Calculated properties

| compound | symmetry | system | functional | remark | formation energy with the Fermi level at midgap [eV] |
|---|---|---|---|---|---|
| ZB indium monoarsenide | - | Sn replacing In, optimal growth conditions for forming the defect | r2SCAN+rVV10 with HSE06 band edges | further charges may be stable | -0.27 |
| 4H-aluminium nitride | P6_3mc | N monovacancy, at (0, 0, 0.31) on Wyckoff site 2a, growth optimized to form this defect | r2SCAN with HSE06 band edges | - | 1.57 |
| Cd4TeSe3 | R3m | Li replacing Cd, at (0, 0, 0.75) on Wyckoff site 3a, growth optimized to form this defect | r2SCAN+rVV10 with HSE06 band edges | - | 0.29 |
| T2-MgAl2C2 | P-3m1 | Mg on Al's site, in the growth that favours it most | r2SCAN with HSE06 band edges | further charges may be stable | 0.93 |
| Ba2MgSi2O7 | C2/c | P on Si's site, in the growth that favours it most | r2SCAN with HSE06 band edges | - | -0.04 |
| RbSmO2 | R-3m | Rb vacancy, in the growth that favours it most | r2SCAN with HSE06 band edges | further charges may be stable | 0.01 |
| CdSe (cadmium(II) selenide) | P6_3mc | Se on the Cd site, at (0, 0, 0) on Wyckoff site 2a, growth optimized to form this defect | r2SCAN+rVV10 with HSE06 band edges | further charges may be stable | 1.50 |
| KNdS2 | R-3m | interstitial H atom, optimal growth conditions for forming the defect | r2SCAN+rVV10 with HSE06 band edges | - | 1.44 |
| monoclinic monocalcium gallate | - | Li replacing Ca, 4e site at (0.46, 0.24, 0.15), most favorable growth conditions for the defect | r2SCAN with HSE06 band edges | - | 1.61 |
| Ba2CaF6 | Immm | Ca on the Ba site, optimal growth conditions for forming the defect | r2SCAN with HSE06 band edges | further charges may be stable | 0.06 |
| Pb2Te3 | C2/c | Te vacancy, site 8f at 0.17 0.4 0.43, in the growth that favours it most | r2SCAN+rVV10 with HSE06 band edges | further charges may be stable | 0.55 |
| RbAuSe | Cmcm | Rb vacancy, in the growth that favours it most | r2SCAN+rVV10 with HSE06 band edges | further charges may be stable | 0.16 |
| IrV3O9 | C2/c | vanadium on the Ir site, optimal growth conditions for forming the defect | r2SCAN with HSE06 band edges | further charges may be stable | 0.03 |
| double perovskite La2ZnPtO6 | - | Al replacing Zn, optimal growth conditions for forming the defect | r2SCAN with HSE06 band edges | - | 0.88 |
| wurtz-kesterite Ag2ZnSiS4 | - | N replacing S, at (0.61, 0.13, 0.01) on Wyckoff site 2a, growth optimized to form this defect | r2SCAN with HSE06 band edges | further charges may be stable | 2.25 |
| double perovskite Ba2MgMoO6 | - | Al replacing Mg, optimal growth conditions for forming the defect | r2SCAN with HSE06 band edges | further charges may be stable | -0.80 |